Calculated properties

compound	symmetry	method	result
Pd$_{2}$InTe	P$\bar{6}$m2	MACE-MPA-0 (machine-learned potential)	compression modulus 76 GPa
FeTi$_{2}$Te$_{4}$	C2/m	PBEsol	mean bond length between the Ti site and its 7 nearest neighbours 2.796 Å